Simulation summary

When Mn on N's site in HfN (space group Fm-3m) is calculated with PBEsol on r²SCAN geometries (remark: not checked against measurements), the defect formation energy of dissolved Mn, chemical potentials set by bulk Mn and N₂ is 7.60 eV.
When one CO molecule in low-density amorphous SiO₂ (at one cell's lowest site, centred 3.05 Å from the nearest atom of the undisturbed glass, closest contact C to O 2.93 Å) is calculated with rev-vdW-DF2 on r²SCAN+rVV10 geometries (remark: not checked against measurements; the glass is a bond-switching model), the solution energy (relative to the free gas, negative if bound) is -0.23 eV.
When Ar at an interstitial site (Arᵢ) in Al₃Sc (scandium trialuminide) (space group Pm-3m, cubic) (most stable site, Ar takes a site of Al and pushes that atom out, Ar next to 9 Al and 4 Sc, host Al displaced off the lattice sites, Ar taken from Ar gas) is calculated with r²SCAN (remark: not checked against measurements; the small cell strains the interstitial, raising its energy), the dissolution energy neglecting zero-point vibrations is 7.97 eV and the ZPE-corrected solution energy is 7.99 eV.
We ran r²SCAN on r²SCAN+rVV10 geometries on one Ne atom in a-SiOC (9 at.% C, H-free, Si₄₂C₁₀O₆₄ supercell) (at one cell's lowest site, centred 2.92 Å from the nearest atom of the undisturbed glass, closest contact Ne to O 2.93 Å) (remark: not checked against measurements; the glass is a bond-switching model) and found that its solution energy (relative to the free gas, negative if bound) is -0.06 eV.
When Ta at an interstitial site (Taᵢ) in Ti₂N (dititanium nitride) (space group P4₂/mnm, tetragonal) is calculated with optB86b-vdW on r²SCAN geometries (remark: not checked against measurements; it pushes an atom of Ti off its site), the solution energy of Ta relative to bulk Ta is 5.22 eV.
We ran PBE0-D3(BJ) on r²SCAN+rVV10 geometries on one Ar atom in amorphous HfO2 (at one cell's lowest site, centred 2.34 Å from the nearest atom of the undisturbed glass, closest contact Ar to O 2.57 Å) (remark: not checked against measurements; a learned potential made the glass; bonds of the glass change) and found that its solution energy (relative to the free gas, negative if bound) is 1.65 eV.
When one excess Li atom in amorphous carbon hydrogenated to 36 at.% H (charge +1, Fermi level at mid-gap, mean over cells' lowest sites) is calculated with PBEsol on r²SCAN geometries (remark: not checked against measurements; the glass is a bond-switching model), the solution energy referenced to bulk Li is -0.05 eV and the E_sol vs. isolated Li atom is -1.73 eV.
When Ru on Ta's site in Ta2C (space group P-3m1) (rich limits set by the pure elements or spontaneous vacancies, ignoring other compounds) is calculated with RPBE on r²SCAN geometries (remark: not checked against measurements), the dissolution energy of Ru from bulk Ru (Ta-rich) is 1.62 eV and the dissolution energy of Ru from bulk Ru (C-rich) is 0.63 eV.